DFT results

ZnGa2SnN4 (space group I-4) was studied in DFT (PBEsol), where its elastic modulus C13 equals 136.0 GPa, its elastic modulus C33 equals 228.3 GPa, its elastic modulus C44 equals 123.0 GPa, its ν_VRH equals 0.285, its longitudinal sound speed in the polycrystalline material equals 6.642 km s⁻¹ and its v_t (polycrystal) equals 3.640 km s⁻¹.
CrGaNb₂O₈ (space group #12) was studied in DFT (r2SCAN) (remark: doubtful), where its m_e* equals 1.22 m_0.
MgTi₅ (space group #187) was studied in hybrid DFT (HSE06) (remark: without LO-TO splitting), where its highest Γ-point phonon frequency equals 286 cm⁻¹.
Within DFT (r2SCAN), AlSb (+1.5% equibiaxial strain in (110)) is found to have a lowest zone-center optical phonon frequency (negative if imaginary) of 302.9 cm⁻¹, a mean electronic dielectric constant ε_∞ of 10.38 and a directionally averaged long-wavelength refractive index of 3.221. Measurements on unstrained AlSb (F-43m) find a refractive index of 3.1 (at 10000 nm, 300 K, transmission and reflectance). Measurements on unstrained AlSb (cubic, F-43m) find an electronic permittivity of 10.2.
Within hybrid DFT (HSE06), ordered CdS₀.₅Te₀.₅ (space group #160) is found to have a computed min. direct gap of 0.867 eV.
ZrPtPd₂ (space group #123) was studied in mBEEF, where its density of electronic states g(E) within roughly 0.2 eV on either side of the Fermi level equals 0.214 states/eV per atom and its average band velocity magnitude at E_F equals 3.438 10⁵ m/s.
CuCoZnGa (space group #216) was studied in DFT (PBEsol), where its computed energy band gap equals 0.0 eV.
Rb2NaLiS2 (space group P-4m2) was studied in PET-OMat-S (machine-learned potential), where its bulk elastic modulus equals 23 GPa.